Calculated properties

Calculations on CsKAg2F6 (space group I422, no. 97) with LDA (remark: doubtful: the cell and its end members may not have kept one structure) yield an excess enthalpy over a mechanical mixture of I4/mcm CsAgF3 and I4/mcm KAgF3 of 3.195 meV atom⁻¹.